Simulation summary

GaAlAsSb (P3m1, No. 156) by GGA-PBEsol (remark: without LO-TO splitting) → top zone-centre optical mode 353 cm-1